First-principles data

Task: estimate the r2SCAN result for Mg3RhIn (Cmcm).
Answer: heat of formation -0.38 eV/atom

Q: What does r2SCAN+rVV10 give for Hg3PuTe2F6 (C2/m)?
A: The E_above_hull is 0.0 meV atom⁻¹, the cohesive energy is 3.51 eV/atom and the D_calc is 8.68 g/cm^3.

Task: estimate the r2SCAN result for Ti5ZnAl3 (P63/mcm).
Answer: bulk modulus K 117 GPa

Q: What does r2SCAN give for InF₂ (C2/m)?
A: The atomic volume is 14.8 A^3/atom.

Q: What does r2SCAN give for Sn₃(PO₄)₂ (P2₁/c)?
A: The distance between the nearest phosphorus and oxygen atoms is 1.53 Å and the distance between the nearest tin and oxygen atoms is 2.09 Å.

Task: estimate the r2SCAN result for HfPd₂Al₅ (I4/mmm).
Answer: 5d-projected local density of states at the Fermi level per eV per hafnium atom 0.25, 4d-projected local density of states at the Fermi level per eV per palladium atom 0.17 and 3p-projected local density of states at the Fermi level per eV per aluminum atom 0.13

Task: estimate the r2SCAN result for Ni₅Pt (P-62m).
Answer: magnitude of the Ni spin magnetic moment with spin-orbit coupling 0.82 μ_B, magnitude of the Pt spin magnetic moment with spin-orbit coupling 0.38 μ_B and total spin mag. moment incl. SO coupling 4.16 μB per formula unit

Q: What does r2SCAN give for ScMoAl (Amm2)?
A: The reflectance at 450 nm is 57 %, the reflectance at 550 nm is 58 %, the reflectance at 633 nm is 58 % and the reflectance at 650 nm is 59 %.

Task: estimate the r2SCAN result for Zr₃CoIn (C2/m).
Answer: heat of formation -0.22 eV/atom

Task: estimate the r2SCAN result for Sc₆PdAl₅ (Cmmm) (remark: metallic, and in good metals electrons carry most of the heat).
Answer: Pugh's ratio B/G 2.48, longitudinal acoustic velocity 5.98 km s⁻¹, v_t 3.06 km s⁻¹, mean acoustic wave velocity 3.43 km s⁻¹, Debye temperature T_D 382 K and glass limit of κ_lat 0.94 W/mK

Q: What does r2SCAN give for Zn₂MoO₄(SeO₃) (P2₁)?
A: The effective mass m_n* for electrons 4° away from the a axis is 2.5 m_0, the electron effective mass along the b axis is 6.1 m_0 and the conduction-band effective mass at 4° from the normal to the (001) plane is 9.7 m_0.

Q: What does r2SCAN give for Sc₄Ge₃ (I-43d)?
A: The reflectance at 450 nm is 44 %, the reflectance at 550 nm is 49 %, the reflectance at 633 nm is 48 % and the reflectance at 650 nm is 49 %.